DFT results

C12H4F4I2N2 [P-1] was studied in r2SCAN+rVV10 shifted to the HSE06 gap, where its static index of refraction (electronic only) equals 1.84, its optical dielectric constant equals 3.38, its RI at 589 nm equals 1.90, its zero-frequency electronic birefringence Δn(0) equals 0.552, its optical anisotropy Δn (589 nm) equals 0.627 and its Abbe value equals 19.

Within r2SCAN+rVV10 shifted to the HSE06 gap, AuCdKS2 [No. 13] is found to have a static index of refraction (electronic only) of 2.27, an optical dielectric constant of 5.14, a RI at 589 nm of 2.38, a zero-frequency electronic birefringence Δn(0) of 0.031, an optical anisotropy Δn (589 nm) of 0.028 and an Abbe value of 14.